First-principles data

## clean W(110) versus NH2-terminated AlN(0001) with one quarter of the top Al atoms carrying NH3 instead, initial uptake of tetrakis(dimethylamido)hafnium after the inhibitor butanal (100 Pa; a full layer wherever it stays), precursor pressure of 10 Pa
transition-state theory on r2SCAN+rVV10 (no better than guessing on published processes) results
remark: this method missed its lab check on sticking probabilities; first steps on ideal surfaces, not a film's selectivity; this approach missed its lab check on selectivity; uptake on AlN is rough; uptake on W(110) may be too high
log10 of the uptake rate on W(110) over that on AlN (150 °C): -9.6
log10 of the uptake rate on W(110) over that on AlN (250 °C): -8.2
log10 of the uptake rate on W(110) over that on AlN (350 °C): -7.3